Computed values

Task: estimate the rev-vdW-DF2//r2SCAN+rVV10 result for the reaction Hf(NMe2)2* + F* + HNMe2(g) → Hf(NMe2)3* + HF(g) at a top Hf atom (originally bonded to 5 F and 1 O) on am-HfO2 with 6.7 F per nm² of surface (cell area 1.19 nm²) (remark: not checked against measurements; one patch of a glass that a learned potential made; the surface is metastable, as it has a lower form).
Answer: reaction energy of the ligand's uptake 1.30 eV